## Al2AuZn3 (R-3m, no. 166), cell parameters taken from Mg2AuZn3
DFT (r2SCAN) results
computed E_g: 0.0 eV

## WAu5 (P-62m, no. 189), under biaxial strain of +2.4% in the (0001) plane
DFT (r2SCAN) results
mean atomic volume: 18 Å³ per atom

## Au2InBi2 (P63/mmc, no. 194)
DFT (PBEsol) results
mean atomic volume: 26 Å³ per atom

## Ta6CrMo5 (Immm, no. 71), under biaxial strain of +3% in the (010) plane
CHGNet 0.3.0 (machine-learned potential) results
mean atomic volume: 17 Å³ per atom

## MgPt2Al (P4/mmm), -0.5% uniaxial strain along [001]
DFT (r2SCAN) results
mean atomic volume: 15 Å³ per atom

## TiMnTe4 (P-3m1, no. 164)
vdW-DF-C09 results
density of electronic states g(E) within roughly 0.2 eV on either side of the Fermi level: 0.626 states/eV per atom
spin polarisation near the Fermi level: 17.97 %
highest spin moment of any atom: 3.159 μB

## Sc5Ag4Sn (P4/mmm, no. 123)
MACE-MPA-0 (machine-learned potential) results
bulk modulus K: 64 GPa

## WRu6Ti5 (Cmmm, no. 65)
hybrid DFT (HSE06) results
density of electronic states g(E) within roughly 0.4 eV on either side of the Fermi level: 0.361 states/eV per atom

## TaAu6Sb (P4/mmm, no. 123)
DFT (r2SCAN) results
enthalpy of formation: 0.1 eV per atom

## MoIr2 (P6/mmm, no. 191), cell parameters taken from MoNi2
rMGGAC results
remark: doubtful
mean Fermi speed: 6.764 10⁵ m/s

## AlB2-type TaB2 (P6/mmm)
SevenNet-0 (machine-learned potential) results
elastic stiffness coefficient c44: 68.21 GPa
VRH Poisson's ratio: 0.357
polycrystalline longitudinal sound velocity: 5.989 km s⁻¹
aggregate shear-wave velocity V_S: 2.824 km s⁻¹
elastic-constant Debye temperature T_D: 450.6 K
observed: Debye temperature 452 K (calorimetric, low-temperature heat capacity)

## ordered Co3NiSi0.5Ge1.5 (P3m1, no. 156)
DFT (LDA) results
remark: doubtful: it includes the strain energy of another functional's geometry
enthalpy of formation: -0.3 eV per atom